{"formula": "a free-standing (111) film of 6 cation layers cut from monoclinic (P21/c) HfO2", "case": "bare, doped with 1 Ti for Hf per 49 Å² cell, dopants in the second cation layer", "xc": "r²SCAN+rVV10", "remark": "not checked against measurements; the k-mesh can miss a band edge", "ionisation energy (face near the dopants) [eV]": 7.18, "ionisation energy (far face) [eV]": 7.05, "electron affinity (face near the dopants) [eV]": 3.95, "electron affinity (far face) [eV]": 3.82, "calculated band gap (counting any surface states) [eV]": 3.2}
{"formula": "ferroelectric orthorhombic hafnium oxide", "case": "silicon incorporated on the hafnium sublattice neighboring an oxygen self-interstitial, charge +1, spin 1/2, about C1 symmetry, nucleus: Hf with 8 O at 2.03 to 2.87 Å, 2.87 Å from the atom with the most spin", "xc": "PBEsol on HSE06 geometries", "remark": "the electron may be partly the host's own", "net spin on the atom (in its Voronoi cell) [electrons]": 0.000}
{"formula": "SiHC(CH3)(NCH3)2* on Ni(111)", "xc": "RPBE//rev-vdW-DF2", "remark": "the same calculation in rev-vdW-DF2 missed its lab check; some starts fell apart, so it may be short-lived", "formation energy (against CH4(g), NH3(g), SiH4(g) and H2(g)) [eV]": 6.48}
{"formula": "wurtzite AlN", "sg": "P63mc", "case": "Sc on Al's site next to Ti on Al's site, charge -1, spin 1, about Cs symmetry, nucleus: Al with 4 N at 1.86 to 1.90 Å, 2.92 Å from the atom with the most spin, mean of 2 alike", "xc": "r²SCAN on HSE06 geometries", "quadrupole coupling eQVzz/h of ²⁷Al [MHz]": -2.27, "net spin on the atom (in its Voronoi cell) [electrons]": 0.024}
{"formula": "4H-SiC", "sg": "P63mc", "case": "Cl on C's site next to Si on C's site, 4H polytype, charge +2, spin 1/2, on the hexagonal site of C and the quasi-cubic site of C, about Cs symmetry, nucleus: C with 4 Si at 1.87 to 1.90 Å, 4.37 Å from the atom with the most spin, mean of 2 alike", "xc": "HSE06 hybrid DFT", "principal ¹³C hyperfine value (smallest in size) [MHz]": 19.9, "principal ¹³C hyperfine value (middle in size) [MHz]": 19.9, "principal ¹³C hyperfine value (largest in size) [MHz]": 23.5, "core-polarization part of the isotropic ¹³C hyperfine coupling [MHz]": -0.71}
{"formula": "P-doped Σ13 (510)[001] symmetric tilt grain boundary in fcc Cu", "case": "1 solute atom per 0.98 nm²", "xc": "GGA-PBEsol", "remark": "the same calculation in r2SCAN missed its lab check", "segregation energy from a substitutional site in bulk Cu (negative if bound) (most stable site) [eV]": -0.74}
{"formula": "the gas-phase protolysis TaCl2F3 + HCl → TaCl3F2 + HF", "xc": "transition-state theory with Eckart tunneling on PBE0-D3(BJ)//ωB97X-D3(BJ)", "remark": "the same calculation in ωB97M-V missed its lab check on rates", "log10 of the rate constant in cm³ molecule⁻¹ s⁻¹ (100 °C, high-pressure limit)": -16.2, "log10 of the rate constant in cm³ molecule⁻¹ s⁻¹ (200 °C, high-pressure limit)": -15.6, "log10 of the rate constant in cm³ molecule⁻¹ s⁻¹ (300 °C, high-pressure limit)": -15.2, "log10 of the rate constant in cm³ molecule⁻¹ s⁻¹ (400 °C, high-pressure limit)": -14.9}
{"formula": "acac(ads) + HCOOH(ads) → Hacac(ads) + HCOO(ads) on Rh(100)", "case": "Hacac: acetylacetone (enol), acac: acetylacetonate", "xc": "harmonic transition-state theory on RPBE//rev-vdW-DF2", "log10 of the backward rate constant in s⁻¹ (300 °C, per site at unit coverages)": 9.5}
{"formula": "In-Ga-Zn oxide (amorphous, 4:1:1 metal atomic ratio)", "case": "O atom (bonded to 3 In; 3.86 Å from the defect) at an O vacancy with one H 4.0 Å away (charge -1; as H on metal; the missing O was bonded to 4 In; the metals nearest to the vacant site are In at 1.7 Å, In at 1.9 Å, In at 2.0 Å, Zn at 3.7 Å and Ga at 3.8 Å)", "xc": "LAK on r²SCAN geometries", "remark": "such values missed their lab check; a learned potential made the glass; metals trap two of the electrons, and in HSE06 such forms are almost never as stable as charge +1", "quadrupole coupling C_Q of ¹⁷O [MHz]": 3.34}
{"formula": "amorphous indium-zinc oxide (1:2 In:Zn)", "case": "O atom (bonded to 3 In; 3.61 Å from the defect) at an O vacancy holding one H (charge +1; as H on metal; the missing O was bonded to 2 In and 2 Zn; nearest metals Zn at 2.0 Å, In at 2.1 Å, Zn at 2.1 Å, In at 2.5 Å and Zn at 2.9 Å)", "xc": "HSE06 on r²SCAN geometries", "remark": "such values missed their lab check; a learned potential made the glass", "quadrupole coupling C_Q of ¹⁷O [MHz]": 5.30}
{"formula": "a Ga dangling bond (backed by two As and one O) near the interface of Al2O3 on Ga-terminated GaAs(001)", "case": "0.8 Å into the GaAs from interface 1, the upper cation-terminated (001) face of GaAs against Al2O3, total charge 0, reaction: among the atoms of Ga-H + H′2, a step that breaks Al-H and H-H and forms Ga-H and H-H", "xc": "RPBE", "remark": "one path at one site in one model; the start was held apart, and is no minimum; not checked against measurements", "energy of the initial state relative to the neutral passivated site alone and H2 in the gas [eV]": 2.00}
{"formula": "decomposition of adsorbed Ir(acac)3 to adsorbed Ir(acac)2 and adsorbed acetylacetonate on the iridium (211) surface precovered with 5.5 hydrogen atoms per square nanometer", "case": "1.82 nm² cell, acac: acetylacetonate", "xc": "rev-vdW-DF2", "remark": "this method missed its lab check on clean surfaces' barriers; any barrier to entering the layer is left out; DFT didn't follow the whole path", "energy of the transition state relative to the gas-phase reactant [eV]": -0.74}
{"formula": "Cl on O's site in amorphous In-Zn oxide (In:Zn = 1:3)", "case": "at an O site originally bonded to Zn at 1.92 Å, Zn at 2.15 Å, In at 2.17 Å, In at 2.43 Å, Fermi level at the conduction band minimum, against ½Cl2 and ½O2", "xc": "DD-PBE0", "remark": "a learned potential made the glass; not checked against measurements; one site in one model; includes a lasting rearrangement of the glass", "formation energy (charge +1) [eV]": 1.63}
{"formula": "cubic RuTi", "sg": "#221", "case": "vacancy-assisted potassium migration, Ru-site substitutional–vacancy pair, vacancy also on the Ru site", "xc": "r2SCAN meta-GGA", "Bader charge of K (at the transition state) [e]": 0.38, "magnetic moment of K (at the transition state) [μB]": 0, "relaxation volume (at the transition state) [Å³]": 12.4, "shortest K-Ti distance (at the transition state) [Å]": 2.56, "shortest K-Ru distance (at the transition state) [Å]": 2.99}
{"formula": "monoclinic zirconia", "case": "tantalum incorporated on the zirconium sublattice neighboring an interstitial hydrogen atom, most favourable atomic arrangement for each defect charge", "xc": "r2SCAN meta-GGA", "remark": "not checked against measurements", "relaxation volume (charge -1, Fermi level at the valence band top) [Å³]": 0.3, "relaxation volume (charge -1, Fermi level at the conduction band bottom) [Å³]": 0.2}
{"formula": "Hf monomer on Mg(0001)", "xc": "r²SCAN+rVV10", "remark": "the adatom is partly embedded, or the surface buckles under it", "distance to the nearest Mg atom (at its lowest site) [Å]": 2.66, "height above the clean surface's outermost atom (at its lowest site) [Å]": 1.75, "magnitude of its Hirshfeld spin moment (at its lowest site) [μB]": 1.69}
{"formula": "amorphous indium-zinc oxide (1:5 In:Zn)", "case": "Zn atom (bonded to 4 O; to 5 O without the defect; 3.91 Å from the defect) at an O vacancy (charge +2; the missing O was bonded to 4 Zn; nearest metals Zn at 2.0 Å, Zn at 2.1 Å, Zn at 2.3 Å, Zn at 2.5 Å and Zn at 3.3 Å)", "xc": "HSE06 on r²SCAN geometries", "remark": "such values missed their lab check; a learned potential made the glass; includes a lasting rearrangement of the glass", "quadrupole coupling C_Q of ⁶⁷Zn [MHz]": 21.8}
{"formula": "HfZrO4", "sg": "Pc", "case": "La on Hf's site, net spin 1 μB at charge 0 and 0 μB at charge -1", "xc": "DD-r²SCAN", "remark": "the same atoms are lower as another defect; from an extrapolated curve; such values missed their lab check", "relaxation energy (charge 0, from the geometry of charge -1) [eV]": 1.15, "Huang Rhys factor (charge 0, from the geometry of charge -1)": 35}
{"formula": "In-Ga-Zn oxide (amorphous, 2:1:2 metal atomic ratio)", "case": "15 O atoms (those within 4 Å of the defect) at an O vacancy with one H 2.2 Å away (charge -1; as H on metal; the missing O was bonded to 2 In and 1 Zn; the metals nearest to the vacant site are Zn at 1.7 Å, In at 2.0 Å, In at 2.4 Å, Zn at 2.9 Å and Ga at 3.5 Å)", "xc": "r2SCAN meta-GGA", "remark": "not checked against measurements; a learned potential made the glass; metals trap two of the electrons, and in HSE06 such forms are almost never as stable as charge +1; without the cell's charged background, about 0.2 eV higher per unit of positive charge", "mean initial-state O 1s binding-energy shift (relative to the same atoms without the defect) [eV]": 0.18}
{"formula": "reaction Al(MeCp)(CH3)2* → Al(CH3)2* + (MeCp)* on Al-terminated D023-ZrAl3(110)", "xc": "RPBE//rev-vdW-DF2", "remark": "this method puts whole depositions too far uphill", "reaction energy (each species adsorbed separately) [eV]": -0.52}
{"formula": "dissociation of adsorbed SiHF3 into adsorbed SiF3 and H on the Co/Si-terminated CoSi2(110) surface", "xc": "RPBE//rev-vdW-DF2", "remark": "it probably has a faster way to split", "activation barrier from the adsorbed reactant [eV]": 0.72, "energy of the transition state relative to the gas-phase reactant [eV]": 0.79}
{"formula": "aqueous [Sn(H3SiO4)2(H2O)2]", "case": "seesaw, singlet, ligand bound by 2 O, protonated at O ×6; ligand, in any protonation state: silicate", "xc": "B3LYP-D4/C-PCM with no outer waters", "O-H bond length of the most positive H [Å]": 0.972, "zero-point energy [kJ/mol]": 382.4, "coordination number of Sn": 4}
{"formula": "orthorhombic Hf0.5Zr0.5O2 film between (001)-oriented tungsten electrodes, with 6.0 extra oxygen atoms per square nanometer", "case": "O atom (bonded to 2 Hf at 2.12 to 2.23 Å and 2 Zr at 2.20 to 2.33 Å; 3.2 Å from the defect's centre; 4.0 Å into the orthorhombic Hf0.5Zr0.5O2 from the electrode's outer plane that the polarization points towards) at interstitial O (1.9 Å into the orthorhombic Hf0.5Zr0.5O2 from the electrode's outer plane that the polarization points towards) in a stack", "xc": "PBEsol ΔSCF on r²SCAN geometries", "remark": "atoms' shifts narrowly missed their lab check; one small model of the interface; the stack has a lower, rebuilt form; includes a wider rearrangement of the stack", "core-level O 1s binding-energy shift (relative to the same atom without the defect) [eV]": -0.49, "initial-state part of the O 1s shift (relative to the same atom without the defect) [eV]": -0.43, "final-state (screening) part of the O 1s shift (relative to the same atom without the defect) [eV]": -0.06}
{"formula": "AcBbA BcCaB configuration of double-layer In2S3 (α-In2Se3 structure type, inner cations tetrahedral, outer cations octahedral)", "case": "biaxially strained by -4%, stacking written from the bottom layer up, anion sites capitalized", "xc": "DFT-LDA", "remark": "not checked against measurements; a layer's own planes slip at some shifts, so it may keep its form only by symmetry", "interlayer spacing between the facing atomic planes [Å]": 2.890, "electrostatic potential step (vacuum above minus below) [mV]": -8.0, "interlayer shear mode of rigid layers [cm-1]": 13.8, "interlayer breathing mode of rigid layers [cm-1]": 25.3, "mean electrostatic potential at the upper layer's atoms minus the lower's [mV]": -9.9}
{"formula": "the reaction NiCl2* → NiCl* + Cl* on Al/Ni-terminated NiAl(110) precovered with 12.8 Al per nm²", "case": "0.94 nm² cell", "xc": "optB88-vdW//rev-vdW-DF2", "remark": "the same calculation in rev-vdW-DF2 missed its lab check on clean surfaces' barriers; it may split as it lands", "activation barrier from the adsorbed reactant [eV]": 0.61}
{"formula": "ZrO2 with the monoclinic P21/c structure, Eu acceptors on 6.25% of the cation sublattice, O-site vacancies (1.56%) providing charge compensation", "case": "fully relaxed, single Zr30Eu2O63 SQS", "xc": "r²SCAN+rVV10", "effective coordination number of Eu": 6.8, "mean bond length of Eu [Å]": 2.308, "effective coordination number of Zr": 6.6, "mean bond length of Zr [Å]": 2.139, "effective coordination number of O": 3.4, "mean bond length of O [Å]": 2.146}
{"formula": "threefold-coordinated As with a dangling bond (bonded to one Al, one Ga and one In) near the interface of Al2O3 on As-terminated (001) In0.5Ga0.5As", "case": "1.1 Å into the In0.5Ga0.5As from interface 1, the upper As-terminated (001) face of In0.5Ga0.5As against Al2O3, total charge 0, reaction: among the atoms of As-H + HF, a step that breaks As-H, Al-O and F-H and forms As-As, O-Al, O-Al, Al-O, Al-O and H-H", "xc": "HISS", "remark": "one path at one site in one model; a more direct path may be much lower; an end point may not be fully relaxed; may include a change elsewhere in the stack; not checked against measurements", "energy of the transition state relative to the neutral passivated site alone and HF in the gas [eV]": 0.56}
{"formula": "β-silicon nitride", "sg": "#176", "case": "boron incorporated on the silicon sublattice neighboring titanium incorporated on the silicon sublattice, most favourable atomic arrangement for each defect charge", "xc": "r2SCAN meta-GGA", "remark": "the pair may not be bound; the supercell may bias an open shell's anisotropy; not checked against measurements", "lowest principal value of the elastic dipole (positive if it expands the crystal) (charge -2, Fermi level at the valence band top) [eV]": -2.6, "middle principal value of the elastic dipole (positive if it expands the crystal) (charge -2, Fermi level at the valence band top) [eV]": 6.4, "highest principal value of the elastic dipole (positive if it expands the crystal) (charge -2, Fermi level at the valence band top) [eV]": 10.2}
{"formula": "homogeneous gas-phase step Sc(N(CH3)2)3 + H ⟶ H2 + Sc(CH3NCH2)(N(CH3)2)2", "xc": "r²SCAN-D4//ωB97X-D3(BJ)", "remark": "the same calculation in ωB97M-V missed its lab check on activation energies", "activation enthalpy at 298 K (from separated reactants, doublet path) [kJ/mol]": -66.1}
{"formula": "gas-phase dissociation Mo(vtms)(CO)5 → Mo(CO)5 + SiMe3(vinyl)", "case": "vtms: vinyltrimethylsilane", "xc": "B2GP-PLYP-D3(BJ)//ωB97X-D3(BJ)", "remark": "not checked against measurements", "bond dissociation energy at 0 K [eV]": 1.39}
{"formula": "tetragonal Ru2Al3", "sg": "#139", "case": "free-standing 0.77 nm diameter [110] nanowire, periodic Al9Ru6 cell of 15 atoms, current parallel to the wire, at 300 K", "xc": "r2SCAN meta-GGA", "remark": "not checked against measurements", "ballistic conductance [G₀]": 4.16, "ballistic conductance per cross-sectional area [×10¹⁵ S/m²]": 0.692, "ratio to the bulk's ballistic conductance per area": 1.35, "ratio to the bulk's conductivity (at the same constant relaxation time)": 1.49}
{"formula": "Mg diffusion along the bcc Mo Σ3[1-10](111) STGB", "xc": "GGA-PBEsol", "remark": "the same calculation in r2SCAN missed its lab check", "activation energy including any defect formation (along [1-10]) [eV]": 2.55, "activation energy including any defect formation (along [11-2]) [eV]": 2.55, "activation energy in the easiest direction minus the bulk's [eV]": -1.60, "activation energy in the easiest direction minus the bulk's, plus the segregation energy [eV]": -2.10}